Computed values

## amorphous phase of In-Ga-Zn-O with 2:1:2 cation stoichiometry, In atom (neighbours O at 2.08, 2.13, 2.14, 2.14 and 2.16 Å; nearest metal Ga at 3.12 Å; 4.3 Å from the defect) at an O vacancy (charge +1; the missing O was bonded to 1 In and 2 Ga; nearest metals Ga at 1.6 Å, Ga at 2.0 Å, In at 2.5 Å, Zn at 3.4 Å and Zn at 3.5 Å)
HSE06 on r²SCAN geometries results
remark: not checked against measurements; a learned potential made the glass; the structure isn't a minimum in HSE06; it may ionize in a larger cell; this method's Ga and In couplings were 30 to 70% too small in two measured radicals; the isotropic part lacks core polarization; this form is never the stable one in HSE06
isotropic ¹¹⁵In hyperfine coupling: 71.0 MHz
principal ¹¹⁵In hyperfine value (smallest in size): 69.4 MHz
principal ¹¹⁵In hyperfine value (middle in size): 69.8 MHz
principal ¹¹⁵In hyperfine value (largest in size): 73.8 MHz

## cleavage of the Si–H bond in Si(SiH3)F2-H (Si cluster model) by aqueous HF2⁻, 3 added explicit waters, c(etchant) = 1 mol/L, along the associative path
DLPNO-CCSD(T)/CBS//B3LYP-D4 plus ωB97M-V/SMD solvation results
remark: this method missed its lab check
Gibbs energy barrier at 25 °C (largest rise from the reactants or any minimum reached first): 44.3 kJ/mol
log10 of the Eyring rate per bond in s⁻¹ (25 °C, 1 mol/L of etchant): 5.0